Computed values

Task: estimate the r2SCAN+rVV10 result for triclinic C6H18Cl4CoN2 in P-1, no. 2.
Answer: mean Bader charge (N) -1.13 e, mean Bader charge (H) 0.18 e, mean Bader charge (Co) 1.15 e, mean Bader charge (C) 0.11 e and mean Bader charge (Cl) -0.69 e

Q: What does r²SCAN give for cubic PdNi2S4 in Fd-3m, no. 227?
A: The mean Bader charge (Ni) is 0.72 e, the mean Bader charge (Pd) is 0.31 e and the mean Bader charge (S) is -0.44 e.

Task: estimate the r²SCAN result for rhombohedral ordered Ga0.5Al0.5As0.5P0.5 in R3m, no. 160.
Answer: mean Bader charge (Ga) 0.88 e, mean Bader charge (Al) 2.13 e, mean Bader charge (As) -1.78 e and mean Bader charge (P) -1.23 e

Task: estimate the r²SCAN result for monoclinic Zn3Au2Ni2 in C2/m, no. 12.
Answer: mean Bader charge (Ni) -0.03 e, mean Bader charge (Au) -0.64 e and mean Bader charge (Zn) 0.44 e

Q: What does r2SCAN+rVV10 give for monoclinic Al2CdCl8 in Pc, no. 7?
A: The mean Bader charge (Cd) is 1.24 e, the mean Bader charge (Al) is 2.46 e and the mean Bader charge (Cl) is -0.77 e.

Q: What does r2SCAN+rVV10 give for monoclinic Au3Cs6I2Br in C2/m, no. 12?
A: The mean Bader charge (Cs) is 0.80 e, the mean Bader charge (Au) is -0.79 e, the mean Bader charge (I) is -0.80 e and the mean Bader charge (Br) is -0.84 e.

Q: What does r²SCAN give for monoclinic AlInMg5 in C2/c, no. 15?
A: The mean Bader charge (Mg) is 1.22 e, the mean Bader charge (In) is -2.86 e and the mean Bader charge (Al) is -3.25 e.

Q: What does r2SCAN+rVV10 give for monoclinic C17H15BrO in P21, no. 4?
A: The mean Bader charge (C) is 0.00 e, the mean Bader charge (H) is 0.08 e, the mean Bader charge (O) is -1.21 e and the mean Bader charge (Br) is -0.10 e.

Task: estimate the r2SCAN+rVV10 result for monoclinic C15H10F2N2O5 in Pc, no. 7.
Answer: mean Bader charge (C) 0.37 e, mean Bader charge (H) 0.13 e, mean Bader charge (O) -0.92 e, mean Bader charge (N) -0.48 e and mean Bader charge (F) -0.68 e

Task: estimate the r²SCAN result for tetragonal ordered Ba0.5Sr0.5Zn in P4/mmm, no. 123.
Answer: mean Bader charge (Ba) 1.03 e, mean Bader charge (Sr) 1.23 e and mean Bader charge (Zn) -1.13 e

Q: What does r²SCAN give for monoclinic Pd6Ca2Te in C2/m, no. 12?
A: The mean Bader charge (Ca) is 1.42 e, the mean Bader charge (Pd) is -0.47 e and the mean Bader charge (Te) is 0.00 e.

Task: estimate the r²SCAN result for tetragonal IrZrLa2P2O2 in P-4m2, no. 115.
Answer: mean Bader charge (La) 2.02 e, mean Bader charge (Zr) 1.72 e, mean Bader charge (Ir) -0.85 e, mean Bader charge (P) -1.10 e and mean Bader charge (O) -1.35 e

Q: What does r2SCAN+rVV10 give for monoclinic nitrosyl chloride (NOCl) in P21/c, no. 14?
A: The mean Bader charge (N) is 0.74 e, the mean Bader charge (Cl) is -0.38 e and the mean Bader charge (O) is -0.37 e.

Task: estimate the r²SCAN result for GdCuO3 in R-3c.
Answer: mean Bader charge (Gd) 2.18 e, mean Bader charge (Cu) 1.42 e and mean Bader charge (O) -1.20 e

Q: What does r2SCAN+rVV10 give for triclinic C18H18N2O8 in P-1, no. 2?
A: The mean Bader charge (C) is 0.49 e, the mean Bader charge (H) is 0.22 e, the mean Bader charge (O) is -1.25 e and the mean Bader charge (N) is -1.35 e.

Q: What does r²SCAN give for rhombohedral V7Ti in R-3m, no. 166?
A: The mean Bader charge (Ti) is 0.78 e and the mean Bader charge (V) is -0.11 e.

Q: What does r²SCAN give for hexagonal Al3Hf2C4 in P63/mmc, no. 194?
A: The mean Bader charge (Hf) is 2.00 e, the mean Bader charge (Al) is 2.38 e and the mean Bader charge (C) is -2.78 e.

Task: estimate the r²SCAN result for tetragonal RuSrGe3 in I4mm, no. 107.
Answer: mean Bader charge (Sr) 1.39 e, mean Bader charge (Ru) -0.73 e and mean Bader charge (Ge) -0.22 e

Q: What does r²SCAN give for BaMgAg3 in P63/mmc?
A: The mean Bader charge (Ba) is 1.30 e, the mean Bader charge (Mg) is 1.44 e and the mean Bader charge (Ag) is -0.91 e.

Q: What does r²SCAN give for tetragonal MgCa3Ba4 in P4/mmm, no. 123?
A: The mean Bader charge (Ba) is 0.71 e, the mean Bader charge (Ca) is -0.55 e and the mean Bader charge (Mg) is -1.18 e.

Task: estimate the r2SCAN+rVV10 result for K3TlU2Se6 in C2/m.
Answer: mean Bader charge (K) 0.80 e, mean Bader charge (Tl) 0.50 e, mean Bader charge (U) 1.97 e and mean Bader charge (Se) -1.14 e

Task: estimate the r²SCAN result for Bi3Pt3O11 in Pn-3.
Answer: mean Bader charge (Bi) 2.03 e, mean Bader charge (Pt) 1.68 e and mean Bader charge (O) -1.01 e

Task: estimate the r²SCAN result for V2O5 in C2/m.
Answer: mean Bader charge (V) 2.32 e and mean Bader charge (O) -0.93 e

Task: estimate the r2SCAN+rVV10 result for orthorhombic RbIO2Cl2 in Cmcm, no. 63.
Answer: mean Bader charge (Rb) 0.89 e, mean Bader charge (I) 2.43 e, mean Bader charge (Cl) -0.57 e and mean Bader charge (O) -1.08 e